Calculated properties

crystal	case	functional	remark	result
bare InP(110)	C atom (bonded to 2 O and C) of intact adsorbed acetic acid, coverage 0.68 per nm²	r2SCAN ΔSCF on r2SCAN+rVV10 geometries	not checked against measurements	C 1s chemical shift in the initial-state approximation, referenced to carbon bonded to 2 O and one C in the free AcOH molecule 1.44 eV
Ir(111), with a quarter layer of O in fcc hollows (2×2)	C atom (bonded to 2 H and 2 C; one of 2 alike) of intact adsorbed (1,3-cyclohexadiene)(methylcyclopentadienyl)iridium, coverage 0.98 per nm²	r2SCAN ΔSCF on r2SCAN+rVV10 geometries	not checked against measurements	initial-state part of the C 1s shift (relative to C bonded to 2 H and 2 C in gaseous Ir(MeCp)(chd), after adding the adsorbate-free surface's work function) 1.84 eV
clean (110)-oriented NiAl surface	C atom (bonded to N and 3 C) of intact adsorbed tBuNH2, coverage 1.08 × 10¹⁴ cm⁻²	r2SCAN ΔSCF on r2SCAN+rVV10 geometries	not checked against measurements	initial-state part of the C 1s shift (relative to C bonded to N and 3 C in gaseous tBuNH2, after adding the adsorbate-free surface's work function) 1.86 eV
(0001) face of hexagonal-phase La<sub>2</sub>O<sub>3</sub> after hydroxylation, with OH at an areal density of 10.0 nm⁻²	C atom (in C6H16HfN2; bonded to 3 H and C; one of 2 alike) of the adsorbed product of the step O-H* + O-Hf(NEtMe)3* → (O)2Hf(NEtMe)2* + HNEtMe (earlier: Hf(NEtMe)4 binds at O-H and loses NEtMe as HNEtMe), coverage 0.83 × 10¹⁴ cm⁻²	r2SCAN ΔSCF on r2SCAN+rVV10 geometries	not checked against measurements; one of several forms of this termination; the surface is metastable, as it has a lower form; the product may have lower forms	initial-state part of the C 1s shift (relative to C bonded to 3 H and C in gaseous Hf(NEtMe)4) -0.68 eV